Simulation summary

Formula	Space group	Case	Functional	Remark	Result
indium gallium oxide (amorphous, 1 In per 5 Ga)	-	Ga atom (with a share of the trapped electrons; neighbours O at 1.84, 1.90 and 1.91 Å; nearest metal Ga at 2.47 Å; 1.73 Å from the defect) at an O vacancy (charge 0; the missing O was bonded to 3 Ga; nearest metals Ga at 1.4 Å, Ga at 1.7 Å, Ga at 2.1 Å, Ga at 3.1 Å and Ga at 3.6 Å)	LAK ΔSCF on r2SCAN geometries	not checked against measurements; a learned potential made the glass	ΔBE(Ga 2p) relative to the Ga mean in the defect-free film -0.48 eV
bare (0001) face of beta-Si3N4	-	C atom (in CH3; bonded to 3 H, and to Si of the surface) of reacted Pt(MeCp)Me3 (split into C9H15Pt (on N and Si) and H (on N)), coverage 0.67 per nm²	r2SCAN ΔSCF on r2SCAN+rVV10 geometries	not checked against measurements; the surface is metastable, as it has a lower form; other products may be lower	core-level C 1s binding-energy shift (relative to C bonded to 3 H and Pt in gaseous Pt(MeCp)Me3) 0.71 eV; initial-state part of the C 1s shift (relative to C bonded to 3 H and Pt in gaseous Pt(MeCp)Me3) 1.62 eV; final-state (screening) part of the C 1s shift (relative to C bonded to 3 H and Pt in gaseous Pt(MeCp)Me3) -0.91 eV
gas-phase ligand-exchange reaction NiHCl + BH3 → NiH2 + BH2Cl	-	-	ωB97X-D3(BJ)	-	Ni–Cl interatomic distance for the bond that reacts in the first reactant 2.12 Å; MBO of the reacting Ni–Cl bond in reactant 1 0.98; Hirshfeld charge of Ni in the first reactant 0.42 e; R_B–H (reacting bond in reactant 2) 1.20 Å; BO_Mayer(B–H) of the reacting bond in reactant 2 0.98; Hirshfeld atomic charge q(B) in the second reactant 0.18 e
hydroxylated wurtzite ZnO(0001) (5.6 bridging OH/nm²)	-	surface Zn atom (bonded to 4 O, and to F of the adsorbate; 1.2 Å below the adsorbate-free surface's top heavy atom) beside intact adsorbed BF3, coverage 0.92 per nm²	PBEsol ΔSCF on r2SCAN+rVV10 geometries	its lab check passed, but had no case like this; the slab has an unscreened polarization field; the slab's own field lowers the top's lines by roughly 0.2 eV against the substrate's; its calibration, in a metal, may not carry over; a bond of the surface opens	Zn 2p3/2 core-level binding energy (CLBE, from the surface's pre-adsorption vacuum level, aligned to one measured peak) 1024.48 eV
cubic ordered Ga0.75Al0.25P	P-43m, #215	interstitial Na (Na_i), an ordered alloy	r2SCAN with HSE06 band edges + a hydrogenic model with r2SCAN's band mass	a lower state may be missing	transition level ε(0/+1) measured from the VBM 2.25 eV; transition level ε(0/+1) measured down from the CBM 0.04 eV
Si	-	As–As defect pair (AsSi–AsSi), net spin 0 μB at charge +2 and 1 μB at charge +1	HSE06 hybrid DFT	the pair isn't bound at some charges	transition level ε(+1/+2) measured from the VBM 0.55 eV; transition level ε(+1/+2) measured down from the CBM 0.59 eV
reaction HCl* → Cl* + H* on Ru/Si-terminated CsCl-type RuSi(110) precovered with 8.2 Cl per nm²	-	0.97 nm² cell	r2SCAN+rVV10//rev-vdW-DF2	the same calculation in rev-vdW-DF2 missed its lab check on clean surfaces' barriers; the layer has a lower arrangement that the search missed; the surface itself rearranges; the layer rearranges into a higher form than its reference, and a lower one may exist; the search may have missed a lower arrangement of the layer	transition-state energy referenced to the vapor-phase reactant 0.45 eV
RuCp2 adsorbed on bare monoclinic ZrO2(001)	-	coverage 0.93 per nm², intact	r2SCAN+rVV10	not checked against measurements; the surface is metastable, as it has a lower form; a bond of the surface opens	adsorption energy, defined as E(adsorbate/surface) − E(surface) − E(free adsorbate) -1.29 eV